Simulation summary

BF* + H* → HF* + B* on Rh(111)
functional: RPBE//rev-vdW-DF2
remark: not checked against measurements
reaction energy with each species adsorbed separately: 2.08 eV

reaction iPr-dad* → CH3CH(CH3)NCHCNCH(CH3)CH3* + H* on Si-terminated CoSi2(111), iPr-dad: 1,4-diisopropyl-1,4-diazabutadiene
functional: r2SCAN+rVV10//rev-vdW-DF2
remark: not checked against measurements
reaction energy with each species adsorbed separately: -0.17 eV